| Compound | Method | Remark | Minimum energy thermochemically required for the reaction at 0 K [eV] |
|---|---|---|---|
| gas-phase dissociative ionization e⁻ + SnCl(NMe2) → SnCl + NMe2⁺ + 2 e⁻ | ωB97M-V//ωB97X-D3(BJ) | not checked against measurements; a ground state's spin is unsure; the ion is taken intact, though it has a lower isomer | 11.54 |